First-principles data

compound & space group & system & theory & remark & formation enthalpy [eV] \\
\hline
Ba3FeO4 & R-3c & neutral Ar at an interstitial site (Ar_i), 32-atom cell, from the pure elements & HSE06 & - & 3.67 \\
Ti4SnTe8 & I-4m2 & neutral Ti-on-Te antisite (3-fold site), 26-atom cell, from the pure elements & TM & doubtful: it includes the strain energy of another functional's geometry & 3.60 \\
Ta2NbW5 & Pmm2 & neutral antisite W on the Nb sublattice (W_Nb), 32-atom cell, from the pure elements & HSE06 & doubtful: it includes the strain energy of another functional's geometry & 0.13 \\
ScAgTe2 & P2/m & neutral antisite Ag on the Te sublattice (Ag_Te) (site 2 of 2), 32-atom cell, from the pure elements & WC & doubtful: it includes the strain energy of another functional's geometry & 1.96 \\
BaIrNiAs2 & I-4m2 & neutral Ba monovacancy (V_Ba), 25-atom cell, from the pure elements & MACE-MPA-0 (machine-learned potential) & - & 2.32 \\
Ga4Te2SeS & - & neutral Ga vacancy (site 6 of 8) in a sheet, 32-atom cell, from the pure elements & HSE06 & doubtful: it includes the strain energy of another functional's geometry & 2.34 \\
Hf2NbCr2C5 & R3m & neutral Hf monovacancy (V_Hf) (site 2 of 2), 40-atom cell, from the pure elements & PBEsol & - & 7.87 \\
Sc3Hf5N8 & R-3m & neutral Hf vacancy (site 2 of 3), 32-atom cell, from the pure elements & PBEsol & - & 3.61 \\
ordered GaAs0.25Sb0.75 & Cm & neutral Ga monovacancy (V_Ga) (site 1 of 6), 32-atom cell, from the pure elements & r2SCAN+D3(BJ) & doubtful: it includes the strain energy of another functional's geometry & 2.63 \\
Pd6AuIn8 & R-3 & neutral Pd vacancy, 30-atom cell, from the pure elements & MACE-MPA-0 (machine-learned potential) & - & 1.21 \\
Fe4Co3PtNi2 & Amm2 & neutral Fe monovacancy (V_Fe) (site 1 of 4), 50-atom cell, from the pure elements & r²SCAN & doubtful: it includes the strain energy of another functional's geometry & 1.63 \\
RbTl3I4 & Cmmm & neutral I monovacancy (V_I) (next to 1 Rb and 5 Tl), 32-atom cell, from the pure elements & SevenNet-l3i5 (machine-learned potential) & - & 1.58 \\
SrLaO & P-1 & neutral La monovacancy (V_La) (site 1 of 2), 36-atom cell, from the pure elements & HSE06 & doubtful: it includes the strain energy of another functional's geometry & 2.34 \\
CrIrAl2 & Fm-3m & neutral antisite Cr on the Ir sublattice (Cr_Ir), 32-atom cell, from the pure elements & TM & doubtful: it includes the strain energy of another functional's geometry & 1.80 \\
TiPtNi3Al5 & P1 & neutral Ni monovacancy (V_Ni) (next to 8 Al and 4 Ni), 30-atom cell, from the pure elements & HSE06 & doubtful: it includes the strain energy of another functional's geometry & 1.39 \\
Ga4N2AsSb & P-4m2 & neutral antisite Ga on the As sublattice (Ga_As), 32-atom cell, from the pure elements & r²SCAN & - & 1.38 \\
NbCoAl5 & P4/mmm & neutral antisite Nb on the Co sublattice (Nb_Co), 28-atom cell, from the pure elements & r2SCAN+rVV10 & - & 3.51 \\
CrPd3 & Fmmm & neutral O at an interstitial site (O_i), 32-atom cell, Pd-rich & PBEsol & - & -0.07 \\
KNaSn2Cl6 & R3 & neutral antisite K on the Sn sublattice (K_Sn) (6-fold site), 30-atom cell, from the pure elements & HSE06 & doubtful: it includes the strain energy of another functional's geometry & -1.50 \\
TiMnFe2Ir2Al2 & P-4m2 & neutral antisite Ir on the Fe sublattice (Ir_Fe), 32-atom cell, from the pure elements & r²SCAN & doubtful & -1.41 \\
Ru5CoAl6 & P4/mmm & neutral Ru monovacancy (V_Ru) (site 2 of 3), 24-atom cell, from the pure elements & LDA & doubtful: it includes the strain energy of another functional's geometry & 1.48 \\
MgSc2InN & P4/mmm & neutral In-on-Sc antisite, 30-atom cell, from the pure elements & r2SCAN+D3(BJ)-ATM & - & 3.04 \\
Ga3BAs4 & P3m1 & neutral B monovacancy (V_B), 32-atom cell, from the pure elements & PBEsol & - & 0.29 \\
GaGeSb & P-3m1 & neutral Ge monovacancy (V_Ge), 24-atom cell, from the pure elements & rVV10 & doubtful: it includes the strain energy of another functional's geometry & 0.83 \\